Computed values

crystal & symmetry & case & method & lowest zone-center optical phonon frequency (negative if imaginary) [cm-1] \\
\hline
Mg$_{4}$SnSe$_{2}$Te$_{3}$ & No. 160 & - & GGA-PBEsol & 46.69 \\
Li$_{3}$YP$_{2}$ & No. 164 & - & GGA-PBEsol & 161.8 \\
Sc$_{3}$GaPb & No. 221 & - & PET-OMAD-S (machine-learned potential) & 60.61 \\
ordered In$_{0.25}$Ga$_{0.75}$As & No. 121 & at 3 GPa & GGA-PBEsol & 58.42 \\